A sheet of BiSbSTe2 (space group R3m) (2 layers) was studied in PBE0@PBE (remark: doubtful), where its EA equals 3.6 eV. Within PBE+rVV10L, a nanosheet of MoWS4 (space group Cm, monoclinic) (2-layer) (remark: doubtful) is found to have an EA of 4.0 eV. The (11-20) facet of Cd2SeTe (space group P3m1, trigonal) (film 8.9 angstroms in thickness) was studied in HSE06@PBE, where its EA equals 3.8 eV. Within r2SCAN+D3(BJ), a nanosheet of tetradymite-type Bi2Se2Te (1L) is found to have an EA of 4.6 eV. Within WC, the (11-20) facet of SnGe4STe4 (space group R3m, rhombohedral) (film 8.4 angstroms in thickness) is found to have an EA of 4.0 eV. Within PBE+D3(BJ), a nanosheet of tellurium(I) iodide (TeI) is found to have an EA of 4.6 eV. Within AM05, a nanosheet of Sn2TiS6 (space group C2/m, monoclinic) (1L) is found to have an EA of 5.7 eV. Within PBEsol, a sheet of PtS2 (space group P-3m1) (2 layers) is found to have an EA of 4.8 eV. Within WC, the (100) facet of GeSiO4 (space group Cmmm, orthorhombic) (film 12.3 angstroms in thickness) is found to have an EA of 5.2 eV. The (0001) facet of hexagonal tripotassium antimonide (film 21.4 angstroms in thickness) was studied in r2SCAN+rVV10, where its EA equals 1.7 eV. In the lab, K3Sb (hexagonal, P63/mmc) shows an electron affinity of 1.6 eV (n-type photocathode). A slab model of the (110) surface of aluminium arsenide (AlAs) (thickness ≈ 10 Å, Sb substituted for the outermost As) was studied in rSCAN, where its EA equals 4.5 eV. Within r2SCAN+D3(BJ)-ATM, the (100) facet of ScBaO2I (space group Cmcm, orthorhombic) (film 6.0 angstroms in thickness) is found to have an EA of 3.5 eV.